First-principles data

Crystal, Space group, Case, Functional, Remark, Emission peak if radiative (hole capture at charge +5) [eV]
rhombohedral barium titanate, "R3m, no. 160", W at an interstitial site, r²SCAN with HSE06 band edges, a lower state may be missing; an unsure finite-size correction; the guest may have taken a host atom's site; such peaks were too low in GaN, 1.53